Calculations on the (101) surface of Hf5Fe4Zn in P4/mmm (12.2 Å film) with vdW-DF3-opt1 yield a density of states within about 0.2 eV of the Fermi level of 0.824 states/eV per atom.
Calculations on monoclinic Pd5Au in C2/m with r²SCAN+SOC yield a density of states within about 0.2 eV of the Fermi level of 1.673 states/eV per atom.
With DFT (PBEsol), we obtain for the (100) surface of Ta4AlGe in I422 (9.4 Å film) a density of states within about 0.2 eV of the Fermi level of 0.797 states/eV per atom.
Calculations on the (001) surface plane of cubic LaRhSi in P213 (12.7-Å-thick slab) with rMS-RPBEl yield a density of states within about 0.2 eV of the Fermi level of 0.580 states/eV per atom.